Mn₆AlP₄ [P-6m2] by r2SCAN -> magnetization M 0.0 μB per atom